- Pt4In3Sn in I4/mmm, tetragonal: PET-OMAD-S (machine-learned potential) Hill-averaged Poisson ratio 0.427, speed of sound (longitudinal, polycrystalline) 3.447 km s⁻¹, v_t (polycrystal) 1.233 km s⁻¹, Debye temperature Θ_D from the average sound velocity 160.1 K